Simulation summary

| formula | space group | functional | remark | result |
|---|---|---|---|---|
| NbWCo3 | Cc, no. 9 | HSE | doubtful: it includes the strain energy of another functional's geometry | E_form 0.44 eV/atom |
| ordered Hg0.75Zn0.25Se0.75Te0.25 | Pmm2, no. 25 | MACE-MPA-0 (machine-learned potential) | - | volume per atom 30.7 Å3/atom |